Calculated properties

Au₃In₄ (I-43d, no. 220), Au_In⁰ defect, supercell of 28 atoms, under gold-rich conditions
functional: DFT (PBEsol)
defect formation energy: 0.05 eV

ScAgSn2Se4 (P2/m), neutral Sc-on-Sn antisite (site 2 of 2), 32-atom cell, from the pure elements
functional: SevenNet-0 (machine-learned potential)
defect formation energy: -2.98 eV

Hf3ZrS6Se2 (P3m1), neutral S vacancy (site 5 of 6), 36-atom cell, from the pure elements
functional: SevenNet-0+D3(BJ) (machine-learned potential)
defect formation energy: 3.55 eV

TaVSi (P-62m, no. 189), neutral vanadium-on-Si antisite defect (9-fold site), supercell size: 27 atoms, reference: pure elements
functional: DFT (r2SCAN)
remark: doubtful
defect formation energy: 3.08 eV

Sn₄Si₄C₅Ge₃ (P1, no. 1), Si_C⁰ defect (site 3 of 5), supercell size: 32 atoms, reference: pure elements
functional: hybrid DFT (HSE06)
remark: doubtful: it includes the strain energy of another functional's geometry
defect formation energy: -0.78 eV

Pb5SnTe6 (P2/m), neutral Te-on-Pb antisite (site 2 of 3), 24-atom cell, from the pure elements
functional: vdW-DF-C09
remark: doubtful: it includes the strain energy of another functional's geometry
defect formation energy: 1.80 eV

KSrRhH₆ (F-43m, no. 216), Va_Rh⁰ defect, supercell size: 36 atoms, reference: pure elements
functional: PET-OMat-S+D3(BJ) (machine-learned potential)
remark: doubtful
defect formation energy: 3.86 eV

Hf₄Nb₂TiC₇ (Imm2, no. 44), Va_C⁰ defect (site 6 of 7), supercell size: 28 atoms, reference: pure elements
functional: DFT (PBEsol)
defect formation energy: 0.63 eV